| crystal | space group | case | theory | remark | result |
|---|---|---|---|---|---|
| amorphous In-Zn mixed oxide with a molar In-to-Zn ratio of 5:1 | - | In atom (bonded to 6 O; to 5 O without the defect; 3.25 Å from the defect) at interstitial H (charge -1; as a hydroxyl; nearest metals Zn at 2.4 Å, In at 2.6 Å, In at 2.9 Å, In at 3.0 Å and In at 3.0 Å) | HSE06 on r²SCAN geometries | such values missed their lab check, which had only other elements; a learned potential made the glass; the structure isn't a minimum in HSE06; it may ionize in a larger cell; metals trap two of the electrons, and in HSE06 such forms are almost never as stable as charge +1; includes a lasting rearrangement of the glass | quadrupole coupling C_Q of ¹¹⁵In 183 MHz |
| a free-standing (101) film of 4 cation layers cut from polar orthorhombic (Pca21) Hf0.5Zr0.5O2 | - | polar axis c, Hf and Zr in alternate planes, bare | PBEsol on r²SCAN+rVV10 geometries | not checked against measurements; it may have no barrier to the lower form; only metastable | vacuum level at the polarization's positive face minus that at its negative face -0.87 eV |
| Ga2O3 in the amorphous phase | - | O atom (neighbours Ga at 1.84 Å (which has 4 O), Ga at 1.99 Å (4 O), Ga at 2.03 Å (5 O)), pristine, quenched model 5, 1 eV broadening, energies calibrated against the measured ZnO peak | r²SCAN with a full core hole | such values missed their lab check; a learned potential made the glass | onset of the O K-edge absorption (where the cross-section reaches 0.25 Mb) 532.21 eV; centroid of the O K-edge absorption (over 528 to 548 eV) 538.44 eV; peak energy of the O K-edge absorption (1st of 2 peaks) 533.8 eV; peak energy of the O K-edge absorption (2nd of 2 peaks) 538.8 eV |
| the (100) surface of α-PbO2-type (Pbcn) TiO2 | - | with water at a chemical potential of -1.0 eV from a free molecule's energy at 0 K, lowest termination found | r²SCAN+rVV10 | this method missed its lab check | surface energy 1.34 J/m² |
| 4H-SiC | - | Ti on the Si site neighboring the C self-interstitial (Ti_Si–C_i), 4H polytype, charge -1, spin 1/2, on the quasi-cubic site of Si, about Cs symmetry, nucleus: C with 4 Si at 1.83 to 1.90 Å, 2.61 Å from the atom with the most spin, mean of 2 alike | DD-PBE0 on HSE06 geometries | - | isotropic ¹³C hyperfine coupling a 22.7 MHz; axial ¹³C hyperfine coupling b (A∥ = a + 2b) 2.28 MHz; net spin on the atom (in its Voronoi cell) 0.024 electrons |
| Ga vacancy with added 3 H near the interface of SiO2 on the polar faces of GaN | - | interface 1 (SiO2 on Ga-polar GaN(0001)), 3.3 Å into the GaN | r²SCAN | one site in one model; the defect moves or rebonds away from this site; not checked against measurements | binding energy (positive if bound) relative to 3 separate atoms of interstitial H 4.8 Å into the GaN (Fermi level at the VBM of GaN) 6.02 eV |
| aqueous cleavage of the Si-O bond of SiF3-OAl(OH)3⁻ (a cluster model of a silicate of Al) by water | - | associative mechanism in pure water, 3 extra explicit H2O, alternative to the lowest-energy path found | PBE0-D3(BJ)/SMD//B3LYP-D4 | this method missed its lab check; the metal has fewer neighbors than in many solids, so may react far more easily than its film; the metal may hold too few waters; forms with a further bridge, which can be much lower, were left out | Gibbs energy barrier at 25 °C (largest rise from the reactants or any minimum reached first) 50.3 kJ/mol |
| Ta_3 on bare wz-ZnO(10-10) | - | most stable structure found, including reactions with the surface | r²SCAN+rVV10 | this method missed its lab check; may include a change of the surface itself; an atom lies within the surface; it reacts with the surface, and a lower structure may well be missing | binding energy per atom against isolated adatoms (positive if bound) 0.09 eV; energy per atom relative to the bulk metal -0.44 eV |
| polar orthorhombic HfO2 (space group Pca2_1) with 6.25% of the cations replaced by Sr and 6.25% by W | - | mechanically free, single Hf28Sr2W2O64 SQS, monodomain, long axis as 1, polarization as 3, sign of P taken from the fluorite reference | r²SCAN | not checked against measurements | piezoelectric constant e33 -1.58 C/m²; piezoelectric constant e31 -2.67 C/m²; piezoelectric constant e32 -1.68 C/m²; piezoelectric constant e15 -0.37 C/m²; piezoelectric constant e24 0.61 C/m² |
| Al(CH3)2 adsorbed on Al/Ni-terminated NiAl(110) precovered with 3.0 Me-amd per nm² | - | 1.64 nm² cell, Me-amd: N,N'-dimethylacetamidinate | r²SCAN+rVV10//rev-vdW-DF2 | the same calculation in rev-vdW-DF2 missed its lab check on clean surfaces | formation energy (against Al(s), CH4(g) and H2(g)) 0.49 eV |
| monoclinic HfO2 | - | In on the Hf site neighboring In on the Hf site (InHf–InHf), charge -1, spin 1/2, about C1 symmetry, nucleus: O with 2 Hf at 2.01 to 2.13 Å and 1 In at 2.11 Å, 2.78 Å from the atom with the most spin | r²SCAN on HSE06 geometries | this charge is never the stable one; in a test radical the isotropic part was over 25% off the all-electron value | isotropic ¹⁷O hyperfine coupling a -13.1 MHz; axial ¹⁷O hyperfine coupling b (A∥ = a + 2b) -10.8 MHz |
| F_i in an a-Ta2O5 stack between TiN(001) electrodes with 5.2 O/nm² in excess | - | 2.0 Å from the terminating plane of the electrode at interface 1, density per area 8.6×10¹³ cm⁻² | PBEsol | one site in one model; not checked against measurements | formation energy at the electrode's Fermi level (against F2 molecules) -2.51 eV |
| tetragonal TiAlN2 (titanium aluminum nitride) | I41/amd, No. 141 | single additional In atom, ordered alloy, replacing one Ti, which is displaced (kick-out) | r²SCAN | - | Bader charge of In 1.73 e; magnetic moment of In 0.01 μB; relaxation volume 29.8 Å³; shortest In-N distance 2.15 Å |
| reaction AlH3(N(CH3)3)* → AlH3* + N(CH3)3* on Al-terminated Al3Ta(110) precovered with 5.7 I per nm² | - | lateral cell area: 1.4 nm² | optB88-vdW//rev-vdW-DF2 | the same calculation in rev-vdW-DF2 missed its lab check on clean surfaces' barriers; the surface itself rearranges; the layer rearranges into a higher form than its reference, and a lower one may exist; only an estimate, as no saddle converged; it binds differently on the clean surface | energy of the transition state less that on the clean surface, both relative to the gas 0.53 eV |
| protolytic ligand substitution of In(CH3)3(g) with HN(CH3)2(g) that produces In(N(CH3)2)(CH3)2(g) and releases CH4(g) | - | - | r²SCAN-D4//ωB97X-D3(BJ) | - | reaction enthalpy at 298 K -52.8 kJ/mol |
| tetragonal rutile SnO2 | - | Ni interstitial defect (Ni_i), q = +2, S = 2/2, without phonon–carrier scattering, orientational average | r²SCAN + T-matrix and Boltzmann transport | this method missed its lab check on dopants that give free carriers; the defect's scattering is probably a little low; leaves out scattering by the defect's spin or reorientation | threshold defect concentration (lowering the lattice thermal conductivity at 300 K by 10%) 2.1e+19 cm⁻³; threshold defect concentration (lowering the lattice thermal conductivity at 300 K by 50%) 3.1e+20 cm⁻³ |